DFT results

We ran r2SCAN on tetragonal CaGe₂Zn₂ (space group I4/mmm, tetragonal) and found that its 400–700 nm absorption cross section per volume of a sphere in water in the small-particle limit is 9.2 μm²/μm³ and its 700–1350 nm absorption cross section per volume of a sphere in water in the small-particle limit is 4.7 μm²/μm³.

We ran r2SCAN on monoclinic AgGa₁₁In (space group C2/m, monoclinic) and found that its 400–700 nm absorption cross section per volume of a sphere in water in the small-particle limit is 4.2 μm²/μm³ and its 700–1350 nm absorption cross section per volume of a sphere in water in the small-particle limit is 1.2 μm²/μm³.

When trigonal Al₂GaY₃ (space group P3̄m1, trigonal) is calculated with r2SCAN, the 400–700 nm absorption cross section per volume of a sphere in water in the small-particle limit is 12 μm²/μm³ and the 700–1350 nm absorption cross section per volume of a sphere in water in the small-particle limit is 2.7 μm²/μm³.

When tetragonal Ir₃Mg₂PdSi₄ (space group P4̄m2, tetragonal) is calculated with r2SCAN, the 400–700 nm absorption cross section per volume of a sphere in water in the small-particle limit is 18 μm²/μm³ and the 700–1350 nm absorption cross section per volume of a sphere in water in the small-particle limit is 4.8 μm²/μm³.

We ran r2SCAN on MoFeNi6 (space group P4/mmm) and found that its 400–700 nm absorption cross section per volume of a sphere in water in the small-particle limit is 8.7 μm²/μm³ and its 700–1350 nm absorption cross section per volume of a sphere in water in the small-particle limit is 2.4 μm²/μm³.

We ran r2SCAN on orthorhombic MoNiTi₃ (space group Cmcm, orthorhombic) and found that its 400–700 nm absorption cross section per volume of a sphere in water in the small-particle limit is 10 μm²/μm³ and its 700–1350 nm absorption cross section per volume of a sphere in water in the small-particle limit is 3.3 μm²/μm³.

We ran r2SCAN on tetragonal NbRh₄Ti₅ (space group P4/mmm, tetragonal) and found that its 400–700 nm absorption cross section per volume of a sphere in water in the small-particle limit is 12 μm²/μm³ and its 700–1350 nm absorption cross section per volume of a sphere in water in the small-particle limit is 5.0 μm²/μm³.

When tetragonal Hf₂Pd₃Zr (space group P4/mmm, tetragonal) is calculated with r2SCAN, the 400–700 nm absorption cross section per volume of a sphere in water in the small-particle limit is 30 μm²/μm³ and the 700–1350 nm absorption cross section per volume of a sphere in water in the small-particle limit is 5.1 μm²/μm³.

We ran r2SCAN on tetragonal Rh₃Ti₄W (space group P4/mmm, tetragonal) and found that its 400–700 nm absorption cross section per volume of a sphere in water in the small-particle limit is 12 μm²/μm³ and its 700–1350 nm absorption cross section per volume of a sphere in water in the small-particle limit is 4.2 μm²/μm³.

When tetragonal Zn₂Zr₃ (space group P4/mmm, tetragonal) is calculated with r2SCAN, the 400–700 nm absorption cross section per volume of a sphere in water in the small-particle limit is 13 μm²/μm³ and the 700–1350 nm absorption cross section per volume of a sphere in water in the small-particle limit is 5.1 μm²/μm³.

When CoCuZnGa (space group P4mm) is calculated with r2SCAN, the 400–700 nm absorption cross section per volume of a sphere in water in the small-particle limit is 17 μm²/μm³ and the 700–1350 nm absorption cross section per volume of a sphere in water in the small-particle limit is 5.7 μm²/μm³.

When cubic CaCu₄Mg (space group F4̄3m, cubic) is calculated with r2SCAN, the 400–700 nm absorption cross section per volume of a sphere in water in the small-particle limit is 28 μm²/μm³ and the 700–1350 nm absorption cross section per volume of a sphere in water in the small-particle limit is 3.8 μm²/μm³.

We ran r2SCAN on hexagonal Ca₅Pb₃Zn (space group P6₃/mcm, hexagonal) and found that its 400–700 nm absorption cross section per volume of a sphere in water in the small-particle limit is 21 μm²/μm³ and its 700–1350 nm absorption cross section per volume of a sphere in water in the small-particle limit is 5.8 μm²/μm³.

When tetragonal IrRhTaV (space group I4̄m2, tetragonal) is calculated with r2SCAN, the 400–700 nm absorption cross section per volume of a sphere in water in the small-particle limit is 9.0 μm²/μm³ and the 700–1350 nm absorption cross section per volume of a sphere in water in the small-particle limit is 4.3 μm²/μm³.

When monoclinic Al₃Zn₇ (space group C2/m, monoclinic) is calculated with r2SCAN, the 400–700 nm absorption cross section per volume of a sphere in water in the small-particle limit is 6.5 μm²/μm³ and the 700–1350 nm absorption cross section per volume of a sphere in water in the small-particle limit is 0.33 μm²/μm³.

We ran r2SCAN on EuMn2As2 (space group P-3m1) and found that its 400–700 nm absorption cross section per volume of a sphere in water in the small-particle limit is 9.2 μm²/μm³ and its 700–1350 nm absorption cross section per volume of a sphere in water in the small-particle limit is 2.6 μm²/μm³.

We ran r2SCAN on monoclinic AgCa₈Mg₂ (space group C2/m, monoclinic) and found that its 400–700 nm absorption cross section per volume of a sphere in water in the small-particle limit is 62 μm²/μm³ and its 700–1350 nm absorption cross section per volume of a sphere in water in the small-particle limit is 5.4 μm²/μm³.

When orthorhombic Mg₃PtRh₂ (space group Cmmm, orthorhombic) is calculated with r2SCAN, the 400–700 nm absorption cross section per volume of a sphere in water in the small-particle limit is 23 μm²/μm³ and the 700–1350 nm absorption cross section per volume of a sphere in water in the small-particle limit is 5.6 μm²/μm³.

When orthorhombic Ag₅AlZn₆ (space group Immm, orthorhombic) is calculated with r2SCAN, the 400–700 nm absorption cross section per volume of a sphere in water in the small-particle limit is 11 μm²/μm³ and the 700–1350 nm absorption cross section per volume of a sphere in water in the small-particle limit is 2.5 μm²/μm³.

We ran r2SCAN on triclinic InMg₂ (space group P1̄, triclinic) and found that its 400–700 nm absorption cross section per volume of a sphere in water in the small-particle limit is 5.8 μm²/μm³ and its 700–1350 nm absorption cross section per volume of a sphere in water in the small-particle limit is 1.9 μm²/μm³.

When SrRhIrSn2 (space group P4/nmm) is calculated with r2SCAN, the 400–700 nm absorption cross section per volume of a sphere in water in the small-particle limit is 26 μm²/μm³ and the 700–1350 nm absorption cross section per volume of a sphere in water in the small-particle limit is 5.4 μm²/μm³.

We ran r2SCAN on trigonal CaCu₂Si₂Sr (space group P3̄m1, trigonal) and found that its 400–700 nm absorption cross section per volume of a sphere in water in the small-particle limit is 40 μm²/μm³ and its 700–1350 nm absorption cross section per volume of a sphere in water in the small-particle limit is 4.2 μm²/μm³.

When tetragonal Hf₂Nb₂Ru (space group I4/mmm, tetragonal) is calculated with r2SCAN, the 400–700 nm absorption cross section per volume of a sphere in water in the small-particle limit is 12 μm²/μm³ and the 700–1350 nm absorption cross section per volume of a sphere in water in the small-particle limit is 4.9 μm²/μm³.

We ran r2SCAN on Ba2PtGa5 (space group Cmcm) and found that its 400–700 nm absorption cross section per volume of a sphere in water in the small-particle limit is 16 μm²/μm³ and its 700–1350 nm absorption cross section per volume of a sphere in water in the small-particle limit is 5.2 μm²/μm³.